Simulation summary

r2SCAN meta-GGA gives Ti2O7S (No. 43) an E_f of -2.5 eV atom⁻¹.